Calculated properties

The (11-20) surface of Co2Ag3Cu (P3m1) (8.1 Å film) was studied in r2SCAN, where its net spin moment equals 0.63 μ_B/atom.
Within HSE06, tin substituting for germanium (next to 4 Ge and 4 Hf) in HfAgGe2 (#129) (1 out of 16) is found to have a D(E) averaged from about 0.4 eV below to about 0.4 eV above E_F of 0.333 states/eV per atom.
Sn2SiGeO6 (C2/m) was studied in r2SCAN+D3(BJ), where its volume equals 12.1 Å³ per atom.
Within PBEsol, the (010) surface of Mn2PAs (Pmn21) (10.6 Å film) is found to have a workfunction of 4.72 eV.
Within LDA, the (110) face of Sc4GeTe4 (#12) (film thickness 15.1 Å) (remark: doubtful: it includes the strain energy of another functional's geometry) is found to have an E_surf of 1.14 J/m².
The (100) surface of MnGaGe (I4/mmm) (7.8 Å film) was studied in HSE12s (remark: doubtful: it includes the strain energy of another functional's geometry), where its E_surf equals 0.62 J/m².
A neutral vacancy on the zirconium sublattice in Hf2ZrS4Te2 (#156) (36-atom supercell, referenced to the pure elements) was studied in r2SCAN (remark: doubtful: it includes the strain energy of another functional's geometry), where its ΔE_f equals 5.04 eV.
The (0001) face of Cu2Sn3 (#194) (film thickness 12.6 Å) was studied in r2SCAN, where its workfunction equals 4.31 eV.